Computed values

Q: What does DFT (r2SCAN) give for a Ga atom (bonded to 4 O; 3.86 Å from the defect) at interstitial H (charge -1; as H on metal; nearest metals In at 1.8 Å, In at 1.9 Å, In at 2.6 Å, Zn at 3.2 Å and In at 3.6 Å) in a-InGaZnO<sub>4</sub> (cooling rate 270 K/ps) (remark: not checked against measurements; a learned potential made the glass; usually not the lowest form at this charge; without the cell's charged background, about 0.2 eV higher per unit of positive charge; with the core hole its sign may differ)?
A: The Ga 1s XPS binding energy shift (initial-state approximation) referenced to the mean of all Ga sites in the defect-free film is 0.05 eV and the ΔE<sub>B</sub>(Ga 1s, initial state) with respect to the same site in the defect-free cell is 0.09 eV.